crystal & symmetry & functional & result \\
\hline
GeLu4Se3 & I4/mmm, #139 & r²SCAN & total magnetic moment per atom 0.0 Bohr magnetons per atom \\
As2Rb2Se6Sn & P-3, #147 & r2SCAN+rVV10 & D_calc 4.56 g/cm^3; energy relative to the most stable decomposition products -15 meV atom⁻¹; cohesion energy 3.15 eV/atom \\
La3OZn & Imma, #74 & r²SCAN & formation energy -1.4 eV/atom \\
In5P3Te3 & Cm, #8 & HSE06 & formation energy -0.3 eV/atom \\
(1 3 1) Ir5Mo surface & Cmmm, #65 & r²SCAN & surface formation energy 2.6 J m-2 \\
Ba7B4Se13 & C2/c & the study of doping limits (r2SCAN+rVV10, against HSE06's band edges) & E_CBM − E_pin for n-type doping 0.68 eV; p-type doping limit above the VBM -0.10 eV; larger of the n-type and p-type doping limits 0.68 eV \\
Ge2Pd2U & I4/mmm, #139 & r²SCAN & V/N 19 Å³ per atom \\
MgSn(BO3)2 & R-3 & derived from HSE06, and from the study of self-trapping (r2SCAN+rVV10, with the carrier's self-interaction removed), with any spin-orbit correction & theoretical separation of the self-trapped hole level from the CBM (any SOC correction included in the gap) 4.02 eV \\